Formula & Space group & Functional & ρ [g/cm³] & E_hull (compound itself excluded from the hull) [meV/atom] & Total density of states (TDOS) at EF [per eV per atom] \\
\hline
HoPdIn & P-62m & DFT-r2SCAN & 9.99 & -36 & 0.75 \\